Simulation summary

Calculations on TlScF6 (R-3, rhombohedral) ([0001] axis strained uniaxially by +1.2%) with DFT-r2SCAN yield a static ε_r of 8.3.